Calculated properties

With PET-MAD-S 1.6 (machine-learned potential), we obtain for RbCaSbBr6 in P312 a single-crystal elastic constant C44 of 5.83 GPa, a Hill-averaged Poisson ratio of 0.325, a polycrystalline longitudinal sound velocity of 2.209 km/s, a transverse sound velocity vt of the polycrystalline aggregate of 1.124 km/s and a θD from the mean sound velocity of 110.0 K.
With r²SCAN-L, we obtain for dibarium ferrite in P4/mmm (remark: not the ground state) a net magnetization of 0.94 μ_B/atom.
Calculations on Ta4RhSi in I422 with MACE-MPA-0 (machine-learned potential) yield a bulk elastic modulus of 259 GPa.
Calculations on CS2 in Cmce with DD-r²SCANH yield a calculated electronic band gap of 5.85 eV.
Calculations on ordered WS0.75Se1.25 in Pm (+1.6% biaxial strain in the (001) plane) with HSE06@PBE yield a calculated electronic band gap of 1.20 eV.
Calculations on TiMnCo2 in P4/mmm with MACE-MPA-0 (machine-learned potential) yield a ΔEf of -0.26 eV per atom.
Calculations on PtNi3O6 in R3 with HSE06 (remark: not the ground state; doubtful) yield a calculated electronic band gap of 1.19 eV.
With r2SCAN, we obtain for CaBiO3 in R-3 an a-axis lattice constant of 5.958 Å, a lattice constant c of 14.75 Å, a volumetric mass density of 6.528 g/cm^3 and an average nearest-neighbor distance ⟨dNN⟩ of 2.187 Å.
With HSE06, we obtain for YbFCl in P4/nmm (at 12 GPa) a median optical excitation energy of 12.73 eV.
With r2SCAN, we obtain for Ti3SiB in Cmcm (on the lattice of Ti3SiC) a DOS near EF (about ±0.2 eV) of 0.611 states/eV per atom, a Voigt–Reuss–Hill shear modulus of 103.8 GPa, a Young's modulus E in the Hill approximation of 262.1 GPa, a Hill-averaged Poisson ratio of 0.262, a polycrystalline longitudinal sound velocity of 8.477 km/s and a transverse sound velocity vt of the polycrystalline aggregate of 4.812 km/s.
With HSE06, we obtain for rhombohedral BiAlO3 (-2.4% uniaxial strain along [11-20]) a ⟨ε⊥⟩ of 0.860 %.
Calculations on NiPt6In in P4/mmm with PBEsol+DMFT yield a maximum PM-phase persistent d-shell moment of 0.395 Bohr magnetons, a largest equal-time local magnetic moment of any d shell of 1.046 Bohr magnetons and an effective mass enhancement of 1.260.
With AM05, we obtain for Cr3Sn in Pm-3n (on the lattice of Cr3Al) a DOS near EF (about ±0.2 eV) of 0.795 states/eV per atom and a maximum site-projected spin moment of 0.000 Bohr magnetons.
Calculations on MgGeS3 in Pnma with r2SCAN yield a ΔEf of -0.65 eV per atom.
With HSE06+D3(BJ), we obtain for HoSBr in Pmmn (on the lattice of HoSI) a net magnetization of 1.33 μ_B/atom.
With r2SCAN, we obtain for Mo4Ni in Fmmm a volumetric mass density of 10.01 g/cm^3, an average nearest-neighbor distance ⟨dNN⟩ of 2.590 Å, an a-axis lattice constant of 3.203 Å, a unit-cell edge length b of 4.291 Å, a lattice constant c of 21.36 Å and a mean first-shell distance at the Mo site of 2.822 Å.
Calculations on SrCu3Ge4O12 in Im-3 with r2SCAN yield a θD from the mean sound velocity of 709.6 K.
With PET-OMat-S (machine-learned potential), we obtain for SrRu2SiP in I4mm a ΔEf of -0.79 eV per atom.
With RPA@r²SCAN, we obtain for Ni2IrPtCu2Al2 in P-4m2 a ΔEf of -0.38 eV per atom.
With rVV10, we obtain for C4H6I2N2Zn in Cmcm (at 2 GPa) (remark: doubtful) an average electron effective mass of 1.90 m_e.
With PBEsol, we obtain for Pd3InSn2 in P-6m2 (at 1 GPa) a DOS near EF (about ±0.2 eV) of 0.483 states/eV per atom.
Calculations on Ba2ScBiPb2O9 in Cmmm with PBEsol yield a calculated smallest valence-to-conduction band gap at the same k-point of 1.093 eV.
With HSEsol, we obtain for Co4Ga3Al in R-3m (at 4.5 GPa) a calculated electronic band gap of 0.00 eV.
With HSEsol, we obtain for TiV4W in F-43m a calculated electronic band gap of 0.00 eV.
Calculations on KRuF2Cl2 in P4/mmm with PBEsol yield a DOS near EF (about ±0.2 eV) of 0.541 states/eV per atom, an electron spin polarization in an energy window around EF of -66.61 % and a maximum site-projected spin moment of 0.656 Bohr magnetons.
Calculations on Li8Ga in I4/mmm with LDA (VWN) yield a calculated electronic band gap of 0.00 eV.
With HSE06+D3, we obtain for Mo3Se4Te2 in P3m1 (at 4 GPa) an a-axis lattice constant of 3.288 Å, a lattice constant c of 19.74 Å, a volumetric mass density of 7.715 g/cm^3, an average nearest-neighbor distance ⟨dNN⟩ of 2.555 Å, a min. Te–1NN distance of 2.657 Å and a longest Te bond length in the first coordination shell of 2.657 Å.
Calculations on Y3Au2Ag3 in P-62m with SevenNet-l3i5 (machine-learned potential) (remark: without LO-TO splitting) yield a highest phonon wavenumber at q = 0 (without LO–TO splitting) of 180 1/cm.
With r²SCAN+SOC, we obtain for Sc2TaC2 in C2/c a volume per atom of 14.5 Å^3/atom.
Calculations on GdPdAl in P-62m with HSE06 yield a DOS near EF (about ±0.2 eV) of 0.553 states/eV per atom, an electron spin polarization in an energy window around EF of 5.61 %, a single-crystal elastic constant C11 of 117.7 GPa, a single-crystal elastic constant C12 of 54.45 GPa, a single-crystal elastic constant C13 of 105.5 GPa and a single-crystal elastic constant C33 of 86.94 GPa.
Calculations on H2InCl5 in P1 (on the lattice of H2GaCl5) with rev-vdW-DF2 yield an average electron effective mass of 0.73 m_e.
Calculations on C5FeSe5 in C2/c with HSE06 yield a calculated smallest valence-to-conduction band gap at the same k-point of 2.419 eV and a hole effective mass (harmonic mean over directions) of 1.072 m_e.